Calculated properties

the gas-phase reaction SiFCl3 → SiCl3 + F by PBE0-D3(BJ) → Si-F distance to the leaving ligand in the reactant 1.575 Å, total Wiberg-Mayer bond order to the leaving ligand 0.66, relaxed force constant of the bond that breaks 575 N/m, Bader charge on the leaving ligand in the reactant -0.85 e, electronic dissociation energy to unrelaxed fragments 623 kJ/mol